compound  symmetry  system  theory  remark  result
(100)-oriented Sr<sub>2</sub>As surface  I4/mmm  9.5 Å thick film  GGA-PBEsol  -  work function 2.37 eV
(110)-oriented Mo<sub>2</sub>TaTi surface  P4mm  8.9 Å thick film  r2SCAN+SOC  doubtful: it includes the strain energy of another functional's geometry  surface formation energy 2.56 J/m²
Ru<sub>2</sub>B<sub>3</sub>  P6<sub>3</sub>/mmc  nickel substitutional on ruthenium, site fraction 1/16  PET-OMat-S (machine-learned potential)  -  substitution energy E<sub>sub</sub> 1.27 eV
(010)-oriented Al<sub>3</sub>La<sub>3</sub>Si surface  Imm2  11.0 Å thick film  r²SCAN  -  surface formation energy 1.18 J/m²
(001)-oriented NaCl-type americium monophosphide surface  -  14.0 Å thick film  r²SCAN  -  magnetic moment 3.00 Bohr magnetons per atom
AlBN<sub>2</sub>  P3m1  -  GGA-PBEsol  -  calculated maximum bandgap in the neighbourhood of the Fermi energy 4.037 eV; calculated energy separation between the highest filled and lowest empty states 4.037 eV
TlCa<sub>3</sub>N  Pm-3m  neutral calcium-site vacancy, 40-atom supercell  GGA-PBEsol  -  electronic DOS in a window of about ±0.4 eV centered on the Fermi energy 0.680 states/eV per atom
NaBGeO4  I-4  -  r²SCAN  -  formation energy -2.19 eV/atom